- Si, Bi_Si-Se_Si associate, charge 0, spin 1/2, about C3v symmetry, nucleus: Si with 4 Si at 2.34 to 2.36 Å, 5.79 Å from the atom with the most spin, mean of 3 alike: PBEsol on HSE06 geometries (remark: probably depends on the cell's size; the isotropic part lacks core polarization) A_iso(²⁹Si) -20.3 MHz, axial component b of the ²⁹Si hyperfine tensor (A∥ = a + 2b) -0.51 MHz
- β-Si3N4, Ir_i defect, charge +2, spin 1/2, about Ci symmetry, nucleus: Si with 4 N at 1.71 to 1.76 Å, 3.51 Å from the atom with the most spin, mean of 2 alike: HSE06 (remark: the isotropic part lacks core polarization) A_iso(²⁹Si) 4.18 MHz, axial component b of the ²⁹Si hyperfine tensor (A∥ = a + 2b) -0.43 MHz
- 4H-SiC (P6_3mc), S_C-v_Si associate, 4H polytype, charge 0, spin 1, on the hexagonal site of C and the hexagonal site of Si, about Cs symmetry, nucleus: Si with 4 C at 1.82 to 1.92 Å, 3.69 Å from the atom with the most spin, mean of 2 alike: PBEsol on HSE06 geometries (remark: the isotropic part lacks core polarization) A_iso(²⁹Si) 7.72 MHz, axial component b of the ²⁹Si hyperfine tensor (A∥ = a + 2b) -0.46 MHz